{"compound": "bare a-InGaZnO4", "system": "surface O atom (bonded to Ga and In, and to Ga of the adsorbate; 0.2 Å below the adsorbate-free surface's top heavy atom) beside reacted GaMe3 (split into C2H6Ga (on O) and CH3 (on Ga)), at a coverage of 0.86/nm²", "method": "r2SCAN+rVV10", "remark": "one small patch, and a learned potential made the glass; other products may be lower", "O–Ga bond length [Å]": 1.85, "O–In bond length [Å]": 2.08, "bond length between surface O and adsorbate Ga [Å]": 1.93}